Simulation summary

| formula | case | theory | remark | parent-crystal energy at the film's strain, referenced to the bulk monoclinic P21/c phase at zero strain [meV per cation] |
|---|---|---|---|---|
| free-standing (100) slab of polar orthorhombic (Pca21) HfO2 with 6 cation layers | polar axis: c, biaxial strain: +3%, adsorbates: none | r²SCAN on r²SCAN+rVV10 geometries | not checked against measurements | 134.6 |
| free-standing (101) slab of polar orthorhombic (Pca21) ZrO2 with 8 cation layers | c as the polar axis, biaxial strain of -1.5%, no adsorbates, positive and negative faces defined by the unrelaxed slab's polarization | one-shot HSE06 on r²SCAN+rVV10 orbitals and geometries | not checked against measurements | 78.3 |
| free-standing (001) slab of polar orthorhombic (Pca21) Hf0.5Zr0.5O2 with 6 cation layers | polar axis c, Hf and Zr in alternate planes, at -3% biaxial strain, bare, faces named by its polarization as cut | LDA on r²SCAN+rVV10 geometries | not checked against measurements | 86.9 |